Within DD-r2SCAN, a complex of a H interstitial and C replacing O (H<sub>i</sub>–C<sub>O</sub>) in monoclinic HfO<sub>2</sub> in P2<sub>1</sub>/c (3-fold Hf-coordinated O site, mean distance 2.08 Å, total magnetic moment 0 μB for q = +3 and 1 μB for q = +2, metastable configuration for q = +3) (remark: it has rearranged away from the named sites; one charge is never the lowest (negative U); one vibration describes it poorly; the host also self-traps holes; such values missed their lab check) is found to have an emission width at 0 K (hole capture at charge +2) of 0.41 eV.

Within DD-r2SCAN, a complex of a H interstitial and a substitutional Pd impurity (H<sub>i</sub>–Pd<sub>Si</sub>) in diamond cubic Si (M<sub>tot</sub> = 0 μ_B at q = +1, M<sub>tot</sub> = 1 μ_B at q = 0) (remark: such values missed their lab check) is found to have an emission width at 0 K (hole capture at charge 0) of 0.10 eV.